Calculated properties

We ran rVV10 on HfTaSTe3 [P3m1] and found that its formation enthalpy is -0.6 eV/atom.

When Mo2Ba2PO5 [P4/mmm] is calculated with DFT-HSE06, the formation enthalpy is -1.9 eV/atom.

When CoAlWTi3 [Amm2] is calculated with PET-OMat-S (machine-learned potential), the formation enthalpy is -0.2 eV/atom.

We ran DFT-PBEsol on InScNa2Cl6 [R3] (R3 ordered phase, 50% dissimilar pairs) and found that its formation enthalpy is -1.8 eV/atom.